Computed values

According to r2SCAN+U, NiYF₆ (P1̄) has an average volume of yttrium atoms by Bader partitioning of 12.6 Å^3, an average volume of nickel atoms by Bader partitioning of 6.9 Å^3 and an average volume of fluorine atoms by Bader partitioning of 14.8 Å^3.
According to r2SCAN meta-GGA, WBiYO₆ (P3̄1c) has an average volume of yttrium atoms by Bader partitioning of 12.6 Å^3, an average volume of bismuth atoms by Bader partitioning of 18.3 Å^3, an average volume of tungsten atoms by Bader partitioning of 8.7 Å^3 and an average volume of oxygen atoms by Bader partitioning of 14.5 Å^3.
According to r2SCAN meta-GGA, Rh₂PrB₂C (I4/mmm) has an average volume of praseodymium atoms by Bader partitioning of 17.7 Å^3, an average volume of rhodium atoms by Bader partitioning of 16.5 Å^3, an average volume of boron atoms by Bader partitioning of 5.6 Å^3 and an average volume of carbon atoms by Bader partitioning of 14.7 Å^3.
At the r2SCAN+U level, Mo₅Fe₄NaO₂₀ (P1̄) shows an average volume of sodium atoms by Bader partitioning of 8.8 Å^3, an average volume of iron atoms by Bader partitioning of 9.0 Å^3, an average volume of molybdenum atoms by Bader partitioning of 11.1 Å^3 and an average volume of oxygen atoms by Bader partitioning of 16.3 Å^3.